First-principles data

orthorhombic ordered PbSe₀.₄Te₀.₆(100) surface (Immm, orthorhombic), 4.4 Å film
functional: WC
remark: doubtful: the cells may differ in a second way, such as a distortion that only some of them made, so their differences needn't come from the stated change
ionization energy: 4.59 eV

tetragonal ZrCu₂Si₂ (I4/mmm, tetragonal)
functional: MVS
density of states within about 0.2 eV of the Fermi energy: 0.211 states/eV per atom

BaAgIn6 (P4/mmm), Pd substituting for Ag, 1 in 4
functional: BLYP
remark: doubtful: it includes the strain energy of another functional's geometry
substitutional energy: -0.85 eV

NbSi2C3 (Cm), B substituting for C (next to 2 Nb and 2 Si), 1 in 15
functional: DFT-PBEsol
density of states within about 0.4 eV of the Fermi energy: 0.315 states/eV per atom